r²SCAN predicts that InRe3N6 (No. 141) has a ΔE_f of 0.13 eV per atom.
r2SCAN+U, at 300 K with vibrations predicts that ordered Ba0.25Sr2.75Fe2O6 (No. 12) has a V(300 K) from r2SCAN+U including phonons of 14.22 Å^3/atom.
a fit to the RPA's screening (on r2SCAN's bands) gives Cd4OTe3 (No. 121) an inverse screening length of 1.16 Å⁻¹.
G₀W₀@r2SCAN predicts that BiMgSbO6 (No. 150) has a computed E_g (G0W0) of 2.15 eV.